r2SCAN meta-GGA run on RuSe2 [Pa-3], (110) surface, ending in Se over Ru2Se2 finished: shift of the outer Se atoms toward the vacuum, relative to the slab midplane = -0.12 Å
r2SCAN meta-GGA run on BaAg2Sn2 [I4/mmm], dilute Ca solute (remark: it replaces Ba) finished: dissolution energy at saturation = 0.39 eV, solute-induced volume change = -11.4 Å³ per solute atom
r2SCAN meta-GGA run on Cu2Cd0.5Mn0.5SiSe4 [Pmn21], random alloy finished: mean Cd–Se NN distance = 2.66 Å, mean Mn–Se NN distance = 2.56 Å
r2SCAN with HSE06 band edges run on Mg2CdZnO4 [I-42m, no. 121], Li atom occupying a Zn lattice site (remark: further charges may be stable) finished: ε(-1/0) − E_v = 1.12 eV, E_c − ε(-1/0) = 1.86 eV
r2SCAN meta-GGA run on BaMg12 (101) [I4/mmm, no. 139], outermost layer Mg, subsurface 4 Mg and, on the other side, outermost layer Mg, subsurface BaMg4 finished: average surface energy = 0.70 J/m², directionally averaged mean tensile surface stress f = 0.3 N/m
r2SCAN meta-GGA run on Si2N2O [Cmc21], O on N's site next to O on N's site (remark: the host may rearrange around O_N–O_N(-1)) finished: complex binding energy (positive means attraction) for (O_N–O_N)′ formed from O_N′ + O_N^× = 1.41 eV
r2SCAN with HSE06 band edges run on Al2GeO4F2 [Pnma], F vacancy (remark: further charges may be stable) finished: zero-phonon transition energy for hole capture by the q = 0 defect = 5.39 eV, lattice reorganization energy λ (h⁺ capture, initial q = 0) = 2.00 eV, mean phonon energy of the q → q + 1 hole-capture transition with q = 0 = 62 meV, lower bound on the Huang–Rhys factor S for hole capture in charge state 0 = 32.5, ΔE_b (classical, nonradiative hole capture, q = 0) = 1.43 eV, free-to-bound emission peak (radiative hole capture, initial q = 0) = 3.39 eV
r2SCAN meta-GGA run on NiPtIrO6 (10-10) [P-31c, no. 163], outermost layer PtO2 (out of PtIrO4), subsurface IrO2 (out of PtIrO4) and Ni2O4 finished: shift of the outer Pt atoms toward the vacuum, relative to the slab midplane = -0.41 Å
r2SCAN meta-GGA run on Ba3GeO5 [I4/mcm, no. 140], neutral Ge vacancy, germanium chemical potential at its upper limit finished: E_form = 9.27 eV
r2SCAN+rVV10 run on MgBeSn2As4 (001) [I-4, no. 82], outermost layer a half layer of As, subsurface MgSn, from the bulk band edges finished: EA = 4.31 eV
r2SCAN meta-GGA run on YFe2Ge2 (001) [I4/mmm, no. 139], outermost layer Y, subsurface Ge finished: vacuum work function = 2.52 eV
r2SCAN meta-GGA run on Ba(BF4)2 (100) [C2/m, no. 12], outermost layer F, subsurface B finished: surface energy γ = 0.29 J/m²
r2SCAN meta-GGA run on NaZn(SO4)F [C2/c], (110) surface, ending in O over NaSO finished: occupied surface-state energy referenced to the valence band top = 0.61 eV, mean in-plane tensile surface stress = 0.8 N/m
r2SCAN+rVV10 with HSE06 band edges run on cubic antiperovskite K3OI, I vacancy finished: unpaired electron count at charge +1 = 0.00, unpaired electron count at charge 0 = 1, unpaired electron count at charge -1 = 0.00
r2SCAN+rVV10 with HSE06 band edges run on YScSe3 [C2/m], Y on Sc's site, site 2d at 0 0.5 0.5, in the growth that favours it most finished: defect formation energy with E_F halfway between the VBM and CBM = -0.05 eV
r2SCAN meta-GGA run on RuSi4P4 [P1, no. 1], electron trapped by its own lattice distortion (remark: no self-trapped carrier was found) finished: polaron stabilization energy = 0.00 eV
PBE0 run on HfZrO4 [Pc, no. 7], complex of a La atom occupying a Hf lattice site and a Ti atom occupying a Hf lattice site, ordered alloy structure (remark: the host may rearrange around La_Hf–Ti_Hf(+1)) finished: ε(0/+1) − E_v = 0.98 eV
r2SCAN+rVV10 run on RhGeS3 [P2_1/m, no. 11] finished: monolayer thickness t (top to bottom atomic plane) = 5.66 Å, bulk interlayer spacing = 8.62 Å, shortest interatomic distance between layers = 3.63 Å
r2SCAN meta-GGA run on CaAuSb [P63mc], (10-10) surface, ending in AuSb over 2 Ca finished: mean in-plane tensile surface stress = 0.1 N/m
r2SCAN meta-GGA run on LuTaO4 (101) [I4_1/a, no. 88], outermost layer O, subsurface Lu, from the bulk band edges finished: ionization energy = 6.00 eV
HSE06 hybrid DFT run on CeSe2Cl2 [C2/m, no. 12] finished: theoretical single-layer band gap = 1.56 eV
r2SCAN+U+rVV10 run on V3TeBr4Cl3 [P1, no. 1] finished: formation enthalpy = -1.07 eV per atom
PBE0 run on bixbyite In2O3, complex of the In vacancy and F in an interstitial position (remark: v_In–F_i(0) can rearrange into a lower defect; the host may rearrange around v_In–F_i(0); v_In–F_i(-2) can rearrange into a lower defect; the host may rearrange around v_In–F_i(-2); v_In–F_i can rearrange into a lower defect) finished: ε(-2/0) − E_v = 2.28 eV
HSE06 hybrid DFT run on β-Ga2O3 [C2/m, no. 12], complex of a Cl atom occupying an O lattice site and a S atom occupying an O lattice site (remark: Cl_O–S_O(+5) may not be converged) finished: total magnetic moment in charge state +5 = 0 μ_B
r2SCAN+rVV10 run on MgHg2CdS4 (102) [I-42m, no. 121], outermost layer MgHg2CdS4, subsurface MgHg2CdS4, from the bulk band edges finished: EA = 5.01 eV
r2SCAN meta-GGA run on Ca6SnO8 [Fm-3m, no. 225] finished: shortest Sn–O bond length = 2.10 Å, shortest Ca–O bond length = 2.38 Å
r2SCAN+U run on Ni0.5Zn0.5TiO3 [R-3], random alloy finished: volume = 10.2 A^3/atom
r2SCAN+rVV10 with HSE06 band edges run on CsOH·3H2O [P2_1/c, no. 14], Cs self-interstitial finished: ε(0/+1) − E_v = 6.39 eV, E_c − ε(0/+1) = 0.12 eV
HSE06 hybrid DFT run on rutile SnO2 [P4_2/mnm, no. 136], complex of a F atom occupying an O lattice site and a Ta atom occupying a Sn lattice site finished: complex binding energy (positive means attraction) for Fermi energy at the valence band edge = -0.37 eV, complex binding energy (positive means attraction) for Fermi energy at mid-gap = -0.37 eV, complex binding energy (positive means attraction) for Fermi energy at the conduction band edge = -0.37 eV, complex binding energy (positive means attraction) for neutral defects = -0.37 eV
HSE06 hybrid DFT run on α-Al2O3, complex of a C atom occupying an Al lattice site and the O vacancy (remark: C_Al–v_O(+3) may not be converged; C_Al–v_O can rearrange into a lower defect) finished: ε(+1/+3) − E_v = 3.13 eV, E_c − ε(+1/+3) = 4.98 eV
r2SCAN with HSE06 band edges run on AgMg2InS4 [I-42m, no. 121], F atom occupying a S lattice site (remark: further charges may be stable) finished: ε(-1/+1) − E_v = 1.86 eV, E_c − ε(-1/+1) = 0.96 eV
HSE06 hybrid DFT run on CuInSiTe4 (001) [I-4, no. 82], outermost layer a half layer of Si, subsurface 2 Te, from the bulk band edges finished: EA = 3.80 eV